Calculated properties

| Crystal | Symmetry | Case | Theory | Remark | Result |
|---|---|---|---|---|---|
| monoclinic Cd2K3SbO6 | C2/m | Sb-site Si (SiSb), under the most favorable growth conditions for the defect | r2SCAN with HSE06 band edges | further charges may be stable | formation energy with Fermi level at valence band top (charge 0) 3.61 eV; formation energy with Fermi level at valence band top (charge -1) 5.28 eV |
| orthorhombic LaOS | Cmce | O-site N (NO), under the most favorable growth conditions for the defect | r2SCAN with HSE06 band edges | further charges may be stable | formation energy with Fermi level at valence band top (charge -1) 3.96 eV |
| tetragonal ordered InAs0.5P0.5 | I-42d | P-site C (CP), under the most favorable growth conditions for the defect | r2SCAN+rVV10 with HSE06 band edges | - | formation energy with Fermi level at valence band top (charge 0) 2.90 eV; formation energy with Fermi level at valence band top (charge -1) 2.92 eV |
| monoclinic SrAlF5 (strontium aluminum fluoride) | P21/c | Sr self-interstitial (Sr_i), under the most favorable growth conditions for the defect | r2SCAN with HSE06 band edges | further charges may be stable | formation energy with Fermi level at valence band top (charge +2) -10.68 eV; formation energy with Fermi level at valence band top (charge +1) -2.29 eV; formation energy with Fermi level at valence band top (charge 0) 6.93 eV |
| CdZn4Se5 | R3m | Se vacancy, site 3a at 0 0 0.64, in the growth that favours it most | r2SCAN with HSE06 band edges | - | formation energy with Fermi level at valence band top (charge +2) -0.38 eV; formation energy with Fermi level at valence band top (charge +1) 0.27 eV; formation energy with Fermi level at valence band top (charge 0) 0.19 eV; formation energy with Fermi level at valence band top (charge -1) 2.34 eV; formation energy with Fermi level at valence band top (charge -2) 4.42 eV |
| orthorhombic ZnSiN2 | Pna21 | P on Si's site, in the growth that favours it most | r2SCAN with HSE06 band edges | - | formation energy with Fermi level at valence band top (charge +1) -2.16 eV; formation energy with Fermi level at valence band top (charge 0) 2.63 eV; formation energy with Fermi level at valence band top (charge -1) 7.74 eV |
| monoclinic Al14Ca11O32 | C2 | Al-site Si (SiAl), 4c position, (x, y, z) = (0.02, 0.13, 0.29), growth chemical potentials minimizing the defect's E_form | r2SCAN with HSE06 band edges | - | formation energy with Fermi level at valence band top (charge +1) -3.62 eV; formation energy with Fermi level at valence band top (charge 0) 1.08 eV |
| MgCN2 | P63/mmc | N vacancy, in the growth that favours it most | r2SCAN with HSE06 band edges | - | formation energy with Fermi level at valence band top (charge +1) -1.04 eV; formation energy with Fermi level at valence band top (charge 0) 2.92 eV; formation energy with Fermi level at valence band top (charge -1) 7.38 eV; formation energy with Fermi level at valence band top (charge -2) 12.02 eV; formation energy with Fermi level at valence band top (charge -3) 17.28 eV |
| trigonal ordered W0.5Mo0.5Se2 | P-3m1 | Mo vacancy (VMo), under the most favorable growth conditions for the defect | r2SCAN+rVV10 with HSE06 band edges | further charges may be stable | formation energy with Fermi level at valence band top (charge 0) 3.67 eV; formation energy with Fermi level at valence band top (charge -1) 4.00 eV; formation energy with Fermi level at valence band top (charge -2) 4.77 eV; formation energy with Fermi level at valence band top (charge -4) 6.12 eV |
| cubic Li2PtH6 (lithium hexahydridoplatinate(IV)) | Fm-3m | Pt vacancy (VPt), μ_i fixed by the host's decomposition phases | r2SCAN with HSE06 band edges | - | formation energy with Fermi level at valence band top (charge +2) -4.36 eV; formation energy with Fermi level at valence band top (charge +1) -0.62 eV; formation energy with Fermi level at valence band top (charge 0) 2.67 eV; formation energy with Fermi level at valence band top (charge -1) 7.32 eV; formation energy with Fermi level at valence band top (charge -2) 11.21 eV |
| bulk Janus 3R-molybdenum sulfide selenide | - | Mo-site Sm (SmMo), under the most favorable growth conditions for the defect | r2SCAN+rVV10 with HSE06 band edges | further charges may be stable | formation energy with Fermi level at valence band top (charge -1) 4.56 eV |
| orthorhombic In2TiO5 (indium titanate) | Pnma | Ti-on-In antisite defect (TiIn), 4c position, (x, y, z) = (0.17, 0.25, 0.74), growth chemical potentials minimizing the defect's E_form | r2SCAN with HSE06 band edges | further charges may be stable | formation energy with Fermi level at valence band top (charge +1) -2.60 eV; formation energy with Fermi level at valence band top (charge 0) 0.46 eV |
| cubic ordered In0.75Al0.25P | P-43m | P-site C (CP), under the most favorable growth conditions for the defect | r2SCAN with HSE06 band edges | - | formation energy with Fermi level at valence band top (charge 0) 2.99 eV; formation energy with Fermi level at valence band top (charge -1) 3.07 eV |
| tetragonal VTa9O25 | I-4 | Ta-site Fe (Fe_Ta), Wyckoff site 8g, x = 0.12, y = 0.68, z = 1.0, growth conditions minimizing the defect's E_form | r2SCAN with HSE06 band edges | further charges may be stable | formation energy with Fermi level at valence band top (charge -3) 9.33 eV |
| orthorhombic Cs3AsS4 (cesium tetrathioarsenate) | Pnma | As-site Mo (MoAs), under the most favorable growth conditions for the defect | r2SCAN+rVV10 with HSE06 band edges | - | formation energy with Fermi level at valence band top (charge +1) -1.91 eV; formation energy with Fermi level at valence band top (charge 0) 0.04 eV; formation energy with Fermi level at valence band top (charge -1) 3.00 eV |
| orthorhombic InCa3P3 | Pnma | P-site C (CP), 4c position, (x, y, z) = (0.05, 0.25, 0.37), growth chemical potentials minimizing the defect's E_form | r2SCAN with HSE06 band edges | further charges may be stable | formation energy with Fermi level at valence band top (charge 0) 3.08 eV; formation energy with Fermi level at valence band top (charge -1) 3.16 eV |
| rhombohedral Ba2MgB2O6 | R-3m | Mg-site Al (AlMg), under the most favorable growth conditions for the defect | r2SCAN with HSE06 band edges | - | formation energy with Fermi level at valence band top (charge +1) -2.90 eV; formation energy with Fermi level at valence band top (charge -1) 7.02 eV |
| rhombohedral CaSrNF | R3m | Sr-on-Ca antisite defect (SrCa), under the most favorable growth conditions for the defect | r2SCAN with HSE06 band edges | - | formation energy with Fermi level at valence band top (charge 0) -0.02 eV; formation energy with Fermi level at valence band top (charge -1) 3.01 eV; formation energy with Fermi level at valence band top (charge -2) 5.86 eV |
| orthorhombic CaP4O11 | Cmce | O vacancy (VO), Wyckoff site 16g, x = 0.13, y = 0.15, z = 0.6, growth conditions minimizing the defect's E_form | r2SCAN with HSE06 band edges | further charges may be stable | formation energy with Fermi level at valence band top (charge +1) -0.66 eV; formation energy with Fermi level at valence band top (charge 0) 0.69 eV |
| orthorhombic CdSbS2Cl | Pnma | S-site N (NS), 4c position, (x, y, z) = (0.24, 0.25, 0.33), growth chemical potentials minimizing the defect's E_form | r2SCAN with HSE06 band edges | further charges may be stable | formation energy with Fermi level at valence band top (charge -1) 3.73 eV |
| SrLaAgSe2S | Cmcm | N on S's site, in the growth that favours it most | r2SCAN+rVV10 with HSE06 band edges | further charges may be stable | formation energy with Fermi level at valence band top (charge 0) 4.37 eV; formation energy with Fermi level at valence band top (charge -1) 4.73 eV |
| monoclinic ordered ZnSnAs0.5P1.5 | C2 | P-on-As antisite defect (PAs), under the most favorable growth conditions for the defect | r2SCAN with HSE06 band edges | - | formation energy with Fermi level at valence band top (charge 0) -0.04 eV |
| tetragonal ordered Hg0.5Zn0.5Te | P-4m2 | Zn-site Li (LiZn), under the most favorable growth conditions for the defect | r2SCAN+rVV10 with HSE06 band edges | - | formation energy with Fermi level at valence band top (charge 0) 0.53 eV; formation energy with Fermi level at valence band top (charge -1) 0.55 eV |
| calcium ferrite-type strontium indate | - | O self-interstitial (O_i), under the most favorable growth conditions for the defect | r2SCAN with HSE06 band edges | - | formation energy with Fermi level at valence band top (charge +2) 1.18 eV; formation energy with Fermi level at valence band top (charge +1) 1.81 eV; formation energy with Fermi level at valence band top (charge 0) 2.71 eV; formation energy with Fermi level at valence band top (charge -1) 5.65 eV; formation energy with Fermi level at valence band top (charge -2) 8.63 eV |